DFT results

At the HSE06@PBE level, a neutral O vacancy in KRbSn2O3 [R-3m] (28-atom cell) shows a calculated widest gap near the Fermi level of 1.046 eV and a calculated gap between filled and empty levels of 1.046 eV.
According to SevenNet-0+D3(BJ) (machine-learned potential), LaY3Zr4O14 [R-3m] has a formation energy of -3.5 eV/atom.
At the PW91 level, Ta substituting for W in a sheet of Cu2WP2Cl2 (1 in 4) (remark: doubtful) shows an ionization potential of 4.5 eV.
At the HSE06@PBE level, the (100) surface of GaAl2P3 [I-4m2] (5.8 Å film) shows a calculated band gap of 1.1 eV.
According to GGA-PBE, a (001)-oriented surface of FeB-type manganese monoboride (8.2 Å thick layer) has a mean distance to the nearest neighbour of 1.935 Å, a distance between the film's outermost nuclei of 6.999 Å and a shortest distance between two atoms of 1.697 Å.
According to MACE-MPA-0 (machine-learned potential), a (101)-oriented surface of TiSb2 (titanium diantimonide) [I4/mcm, #140] (8.7 Å thick layer) has a surface energy of 0.8 J/m2.
According to HSE06@PBE, the (11-20) surface of wurtzite GaP [P63mc] (7.7 Å film) has an ionization potential of 6.0 eV. Measurements on GaP (F-43m) find an ionisation energy of 6.01 eV.
At the PET-OMat-S (machine-learned potential) level, a (0001)-oriented surface of A7 antimony (14.7 Å thick layer) shows a surface energy of 0.2 J/m2.